Simulation summary

- bare bixbyite Sc2O3(111) surface, reaction Sc(OCH3)* + CH3OH(g) → Sc(OCH3)2* + H* (on O) at a top Sc atom (originally bonded to 5 O), simulation cell with a 1.67 nm² cross-section parallel to the surface: ωB97M-V//r²SCAN+rVV10 (remark: not checked against measurements; a state may be metastable) ΔE_rxn for the ligand-uptake step -1.46 eV
- polar orthorhombic HfO2 (No. 29), fluorine–hydrogen defect pair (F_O–H_i), charge -1, spin 1/2, on the O site with 3 Hf at a mean 2.10 Å, about C1 symmetry, nucleus: F with 1 H at 2.09 Å and 4 Hf at 2.09 to 2.67 Å, part of the defect, 2.54 Å from the atom with the most spin: PBEsol on HSE06 geometries (remark: this charge is never the stable one; the electron may be partly the host's own) site spin magnetisation (Voronoi-cell integration) 0.035 electrons
- amorphous HfO2 on monolayer MoS2, Mo atom (bonded to 5 S at 2.36 to 2.39 Å; 2.4 Å from the defect's centre; 3.0 Å into the monolayer MoS2 from the other interface) at an S vacancy (charge 0; 1.5 Å into the monolayer MoS2 from the interface) in a stack: r²SCAN ΔSCF on HSE06+D3(BJ) geometries (remark: atoms' shifts narrowly missed their lab check; one small model of the interface) molybdenum 3d binding-energy shift relative to the mean line inside defect-free monolayer MoS2 -0.15 eV
- α-cristobalite SiO2(101) surface with 4.9 single silanol groups per nm², band of the Si-O stretch of OH bonded to Si (one mode per cell) at the reacting site after the step La-O-H* + Hf(NMe2)4 → La-O-Hf(NMe2)3* + HNMe2 (earlier: LaCp3 binds at O-H and loses Cp as CpH, then H2O replaces the grafted group's Cp with OH, releasing CpH (twice)), cell covering 1.6 square nanometres: PBEsol (remark: another conformer than in r2SCAN+rVV10; other bonds also changed, which the equation doesn't show; the product may have lower forms) mean internuclear distance r of the bonds taking part in the stretch 1.650 angstrom
- ordered Hf0.5Zr0.5O2 (No. 7), magnesium–titanium defect pair (Mg_Hf–Ti_Hf), polar orthorhombic phase, Hf and Zr in alternate (001) planes, charge -1, spin 1/2, about C1 symmetry, nucleus: Zr with 7 O at 2.03 to 2.29 Å, 2.29 Å from the atom with the most spin: DD-PBE0 on HSE06 geometries (remark: this charge is never the stable one; the isotropic part is numerically unsure by about 3 MHz; the isotropic part lacks core polarization) isotropic component of the ⁹¹Zr hyperfine tensor 8.95 MHz
- vitreous HfSiO4, reaction Si-O + HCl → Si-Cl + H-O of one molecule with one Si-O bond, at a representative 1.65 Å Si–O bond, with the attacked Si coordinated by 4 O, and the leaving O by 1 Si and 2 Hf at 125° and 137° to that bond: r²SCAN+rVV10 (remark: this method missed its lab check on reaction energies; a learned potential made the glass; other bonds change too; the search is unsure in glasses with a metal) ΔG_rxn (25 °C, each gas at 1 bar) 1.49 eV, ΔG_rxn (400 °C, each gas at 1 bar) 2.07 eV, ΔG_rxn (900 °C, each gas at 1 bar) 2.81 eV
- CH2CCH* dissociation into CH2C* and CH* on Pt(111): rev-vdW-DF2 (remark: not checked against measurements) reaction energy for separately adsorbed reactants and products -0.59 eV
- In-Ga-Zn oxide (amorphous, 1:4:1 metal atomic ratio), Ga atom (bonded to 4 O; 3.61 Å from the defect) at an O vacancy (charge +2; the missing O was bonded to 2 Ga and 1 Zn; nearest metals Ga at 2.3 Å, Zn at 2.4 Å, Ga at 2.6 Å, Ga at 3.5 Å and Ga at 3.6 Å): r²SCAN (remark: such values missed their lab check; a learned potential made the glass) nuclear quadrupole coupling constant C_Q of ⁷¹Ga -15.4 MHz, EFG asymmetry parameter η 0.39
- Ni3 adsorbed on clean wurtzite ZnO(10-10), lowest-energy flat-lying configuration: r²SCAN+rVV10 min. d(Ni–Ni), intracluster 2.22 angstrom, nearest-neighbour distance to surface O 1.87 angstrom, Bader net charge on the supported cluster (positive = electron-deficient) 0.44 e, net Hirshfeld spin moment of the cluster 2.1 μ_B, E_adh, frozen free-cluster reference (positive = bound) 5.15 eV
- ferroelectric Pca2_1 Hf0.5Zr0.5O2(001) film sandwiched between W(110) electrodes under short-circuit conditions, bcc W strained to fit an ordered-alloy film of 8 cation layers, sharp interfaces, single domain, P defined relative to cubic fluorite, top-electrode interface with 100% Al substitution in the outermost cation layer and 1/2 O removed per substituent, poled away from the top electrode: PBEsol on r²SCAN+rVV10 geometries (remark: not checked against measurements) top-interface CBO shift from the stoichiometric-interface value 0.85 eV
- near-interface O vacancy in the nitrided SiO2/4H-SiC system on the polar (0001) and (000-1) faces, 0.6 Å into the amorphous SiO2 from interface 2, the C face, (000-1), of 4H-SiC against nitrided SiO2, total charge 0, reaction: Si-C + H2O → Si-OH + H-C: HISS (remark: one path at one site in one model; an end point may not be fully relaxed; may include a change elsewhere in the stack; the path dips below its start; not checked against measurements) E_a,fwd 0.59 eV, energy of the final state relative to the initial state -1.62 eV
- RhCl(PF3)2 on Al/Rh(211) at an Al precoverage of 5.6 atoms/nm², 1.78 nm² of surface per periodic cell: rev-vdW-DF2 (remark: an adsorbed state may be short-lived; it may split as it lands) Bader charge on the adsorbate (net) -1.23 e, adsorbate-induced work function change 0.23 eV, harmonic ν_max of the adsorbate 832 1/cm
- InGaZnO4 (P2/m), Zn on Ga's site next to a vacancy of Ga, with its cations ordered, net spin 1 μB at charge -1 and 0 μB at charge -2: HSE06 (remark: one charge is never the lowest (negative U); the spin is unsure; the pair isn't bound at some charges; one vibration describes it poorly; from an extrapolated curve; such barriers missed their lab check, and real ones can be far lower) E_b,p (classical, CC diagram, q = -2 before capture) 0.17 eV
- O_i defect in amorphous In-Ga-Zn oxide, cation ratio In:Ga:Zn = 3:1:1, where, in charge state 0, a peroxide bond joins an O lying 1.99 Å from Zn and 2.18 Å from In to an O lying 2.15, 2.24 and 2.64 Å from three In atoms, E_F at the conduction band bottom, referenced to half the energy of O2: DD-PBE0 (remark: a learned potential made the glass; not checked against measurements, and a related check on crystals missed; one site in one model) energy required to form the defect in charge state 0 0.60 eV
- amorphous-phase Ga2O3, O atom (bonded to 3 Ga; 2.74 Å from the defect) at an O vacancy holding two H (charge 0; as two H on metals; the missing O was bonded to 3 Ga; nearest metals Ga at 1.9 Å, Ga at 2.2 Å, Ga at 2.6 Å, Ga at 2.7 Å and Ga at 2.9 Å): LAK on r²SCAN geometries (remark: such values missed their lab check; a learned potential made the glass) ¹⁷O NMR quadrupolar coupling parameter C_Q 3.22 MHz
- rearranged bare β-Si3N4(0001) after chlorine adsorption to a coverage of 5.3 nm⁻², simulation cell with a 1.50 nm² cross-section parallel to the surface: HSE06//r²SCAN+rVV10 (remark: a rebuilt layer, which a real surface needn't reach) valence-band maximum (VBM) of the upper half-slab on the absolute vacuum scale -7.30 eV, lowest empty level of the top half of the slab, measured from vacuum -5.31 eV
- substitutional P on the Ru site in amorphous Ru70Ta30, site-averaged: PBEsol on r²SCAN geometries (remark: not checked against measurements; a learned potential made the glass) energy of substitution with P and Ru chemical potentials taken from the bulk elements -1.52 eV
- step NH3* + I* -> NH2* + HI* over Ni/Si-terminated NiSi(010), axes b < a < c: harmonic transition-state theory on optB88-vdW//rev-vdW-DF2 (remark: the same calculation in rev-vdW-DF2 missed its lab check on barriers) log10(k_f/s⁻¹) at 200 °C, per site at unit coverages -0.9, log10(k_f/s⁻¹) at 300 °C, per site at unit coverages 1.6, log10(k_f/s⁻¹) at 400 °C, per site at unit coverages 3.4, log10 of the reverse rate coefficient in s⁻¹ per surface site at 300 °C, for unit coverages of the reacting species 11.0
- Mo (No. 229), atomic Br_ads on the (110) face, unreconstructed vicinal (5 4 -1) face with terraces 11.5 Å across, ledges along [1-11] decorated with one Br per 8.1 Å, each binding to 2 edge-row Mo and 1 terrace Mo: RPBE on rescaled PBEsol geometries (remark: not checked against measurements) energy relative to the most stable terrace site -0.12 eV
- In-Ga-Zn oxide (amorphous, 2:1:2 metal atomic ratio), O atom (bonded to 2 In and 1 Zn at 1.98 to 2.12 Å), pristine, quenched model 7: LAK on r²SCAN geometries (remark: such values missed their lab check; a learned potential made the glass) ¹⁷O NMR quadrupolar coupling parameter C_Q 3.20 MHz
- m-ZrO2, magnesium–niobium defect pair (Mg_Zr–Nb_Zr), charge -2, spin 1/2, about C1 symmetry, nucleus: O with 3 Zr at 2.13 to 2.27 Å and 1 Nb at 2.19 Å, 2.19 Å from the atom with the most spin: HSE06 (remark: the sign means little, as η is near 1) ¹⁷O NQCC 1.04 MHz, EFG asymmetry parameter η 0.94
- 4H-SiC, substitutional beryllium impurity at the silicon site, 4H polytype, charge -1, spin 1/2, on the hexagonal site of Si, about Cs symmetry, nucleus: C with 1 Be at 1.83 Å and 3 Si at 1.85 to 1.86 Å, 3.21 Å from the atom with the most spin, mean of 2 alike: HSE06 ¹³C hyperfine tensor eigenvalue with the smallest absolute value 5.19 MHz, middle principal component of the carbon-13 HFC tensor (ordered by magnitude) 5.36 MHz, A(¹³C) principal value (largest in magnitude) 19.8 MHz, part of the ¹³C hyperfine constant a_iso due to core-electron spin polarization -5.04 MHz
- cleavage of the W–O bond by aqueous OH⁻ in the WO2(OH)-OWO2OH cluster model of WO3, with 2 extra water molecules treated explicitly, 1 mol L⁻¹ etchant, via hydrolysis: ωB97M-V/SMD//B3LYP-D4 (remark: this method missed its lab check; the change with temperature is unreliable; rough, as its top isn't a saddle; the metal has fewer neighbors than in many solids, so may react far more easily than its film; the metal may hold too few waters; ωB97M-V's barriers on metals are below measured ones; forms with a further bridge, which can be much lower, were left out) activation free energy at 80 °C (largest rise from the reactants or any earlier minimum) 25.5 kJ mol⁻¹, log10 k (Eyring, per bond, k in s⁻¹, 80 °C, 1 M etchant) 9.1
- In-Ga-Zn oxide (amorphous, 1:3:6 metal atomic ratio), H atom (of a hydroxyl; nearest O at 1.005 and 2.85 Å; its O has Ga at 1.89 Å (which has 4 O), Zn at 2.14 Å (5 O), In at 2.27 Å (5 O); H at 1.286 Å) at two interstitial H from a split H2 (charge 0; as one H on metal and a hydroxyl; the metals nearest to either H are Zn at 1.7 Å, Zn at 1.8 Å, Ga at 2.3 Å, Zn at 2.5 Å and In at 2.7 Å): r²SCAN (remark: such values missed their lab check, which had only other elements; a learned potential made the glass) nuclear quadrupole coupling constant C_Q of ²H 0.196 MHz, EFG asymmetry parameter η 0.06